Calculated properties

ScNbPd$_{14}$ in #123
functional: DFT (r2SCAN)
optical reflectivity R at 450 nm: 60 %
optical reflectivity R at 550 nm: 63 %
optical reflectivity R at 633 nm: 64 %
optical reflectivity R at 650 nm: 65 %

La$_{3}$Ni$_{2}$Rh$_{6}$Pt in #166
functional: DFT (r2SCAN)
optical reflectivity R at 450 nm: 57 %
optical reflectivity R at 550 nm: 60 %
optical reflectivity R at 633 nm: 66 %
optical reflectivity R at 650 nm: 66 %

La$_{3}$Cu$_{3}$Au$_{2}$ in #63
functional: DFT (r2SCAN)
optical reflectivity R at 450 nm: 43 %
optical reflectivity R at 550 nm: 51 %
optical reflectivity R at 633 nm: 64 %
optical reflectivity R at 650 nm: 65 %

Hf$_{3}$RhO in #63
functional: DFT (r2SCAN)
optical reflectivity R at 450 nm: 47 %
optical reflectivity R at 550 nm: 49 %
optical reflectivity R at 633 nm: 52 %
optical reflectivity R at 650 nm: 52 %

AuZnIn in #216
functional: DFT (r2SCAN)
optical reflectivity R at 450 nm: 61 %
optical reflectivity R at 550 nm: 68 %
optical reflectivity R at 633 nm: 81 %
optical reflectivity R at 650 nm: 82 %

Pd$_{3}$InAl$_{2}$ in #123
functional: DFT (r2SCAN)
optical reflectivity R at 450 nm: 38 %
optical reflectivity R at 550 nm: 38 %
optical reflectivity R at 633 nm: 67 %
optical reflectivity R at 650 nm: 73 %

Zr$_{2}$Se$_{2}$S in #12
functional: DFT (r2SCAN)
optical reflectivity R at 450 nm: 23 %
optical reflectivity R at 550 nm: 21 %
optical reflectivity R at 633 nm: 29 %
optical reflectivity R at 650 nm: 32 %

MgRh$_{4}$Zn$_{8}$ in #139
functional: DFT (r2SCAN)
optical reflectivity R at 450 nm: 42 %
optical reflectivity R at 550 nm: 48 %
optical reflectivity R at 633 nm: 56 %
optical reflectivity R at 650 nm: 58 %

ScMoC$_{2}$ in #194
functional: DFT (r2SCAN)
optical reflectivity R at 450 nm: 41 %
optical reflectivity R at 550 nm: 46 %
optical reflectivity R at 633 nm: 45 %
optical reflectivity R at 650 nm: 44 %

Ag$_{2}$ZnAl in #123
functional: DFT (r2SCAN)
optical reflectivity R at 450 nm: 67 %
optical reflectivity R at 550 nm: 66 %
optical reflectivity R at 633 nm: 65 %
optical reflectivity R at 650 nm: 65 %

ScRu$_{5}$Al$_{4}$ in #123
functional: DFT (r2SCAN)
optical reflectivity R at 450 nm: 37 %
optical reflectivity R at 550 nm: 31 %
optical reflectivity R at 633 nm: 48 %
optical reflectivity R at 650 nm: 56 %

La$_{2}$Ir$_{4}$GaP$_{3}$ in #115
functional: DFT (r2SCAN)
optical reflectivity R at 450 nm: 42 %
optical reflectivity R at 550 nm: 44 %
optical reflectivity R at 633 nm: 47 %
optical reflectivity R at 650 nm: 48 %